[DFT (r2SCAN)] CoPt2Cu (P4/mmm, tetragonal): largest site-resolved magnetic moment = 2.23 μ_B, μ0M = 0.58 T, magnitude of the spin polarization at the Fermi level = 49 %, magnetic energy difference ΔE = E_other − EFM (lowest-energy other order) = 31 meV per magnetic atom
[r2SCAN+U+rVV10] α-VO(SO4): largest site-resolved magnetic moment = 0.73 μ_B, μ0M = 0.16 T, magnetic energy difference ΔE = E_other − EFM (lowest-energy other order) = 1 meV per magnetic atom